Computed values

olivine YNaGeO₄
functional: DD-r2SCANH with spin-orbit coupling
energy by which the lowest direct gap exceeds the band gap with the DD-r2SCANH functional: 0.14 eV

AlZr₃O (Pm3̄m, No. 221)
functional: GGA-PBEsol
net magnetic moment μ: 0.0 μB/atom

TlCo₃Zr₃ (Cmcm, No. 63)
functional: r²SCAN
max. atomic moment: 1.25 μ_B
magnetization: 0.00 T
magnitude of the spin polarisation P at the Fermi energy: 0.00 %

FeYSi (P4/nmm, No. 129)
functional: revTPSS
ΔEf: -0.7 eV per atom

ordered Cd₀.₅Zn₀.₅Te (I4̄2d, No. 122)
functional: G0W0 with spin-orbit coupling
calculated VBM–CBM gap: 1.8 eV

SmB₃O₆ (C2/c, No. 15)
functional: HSE
κ_lat (a axis, 300 K, HSE06 BTE): 5.03 W/m·K
lattice thermal conductivity along the b axis at 300 K from the Boltzmann transport equation with HSE06: 2.02 W/m·K
lattice part of the thermal conductivity parallel to c at 300 K (Boltzmann transport theory, HSE06 hybrid DFT): 2.41 W/m·K
MFP below which phonons contribute 50% of κ_lat at 300 K (HSE06, BTE): 4.2 nm
average isotopically pure lattice thermal conductivity at 300 K (BTE, HSE06): 4.03 W/m·K
4ph share of the total scattering rate of heat-carrying phonons at 300 K (HSE06 phonon BTE): 12.9 %

K2Ta3Cl9 (C2/m)
functional: r²SCAN
ε∞: 3.53
min. optical phonon freq. (Γ point): 17 1/cm
frequency of the highest optical mode at the Γ point (LO–TO splitting included): 332 1/cm

NaCuTiS3 (Pnma)
functional: r2SCAN+rVV10
ΔEf: -1.3 eV per atom